DFT results

[rev-vdW-DF2] SnSiS3 [#11]: atomic volume = 23 Å^3/atom
[r2SCAN meta-GGA] Mn18Be8AlSi27(210) [#99], treated as non-magnetic: γ_surf = 2.5 J m-2